Calculated properties

Calculations on Ni4CoSi10 (I4/mmm) with SevenNet-l3i5 (machine-learned potential) yield a formation energy per atom of -0.39 eV/atom.
With DFT-PBEsol, we obtain for SnZn2S3 (P-3m1) a formation energy per atom of -0.50 eV/atom.
When Fe2Zr (Fd-3m) is measured, the formation enthalpy is -75 kJ/mol. With DFT-PBE, we obtain for cubic Laves phase Fe2Zr a formation energy per atom of -0.27 eV/atom.
Calculations on Li2Ge2O5 (Ccc2) with DFT-PBEsol yield a formation energy per atom of -1.93 eV/atom.
With SCAN, we obtain for ordered Mg0.25Hg0.75S (Amm2) (remark: doubtful: it includes the strain energy of another functional's geometry) a formation energy per atom of -0.58 eV/atom.
Calculations on NiZr7Si8 (Pm) with rSCAN (remark: doubtful: it includes the strain energy of another functional's geometry) yield a formation energy per atom of -0.80 eV/atom.
Calculations on a two-dimensional structure of GaTe with PBE+D3(BJ) yield a formation energy per atom of -0.24 eV/atom.
With DFT-PBEsol, we obtain for Tl2Eu (P6_3/mmc) a formation energy per atom of -0.39 eV/atom.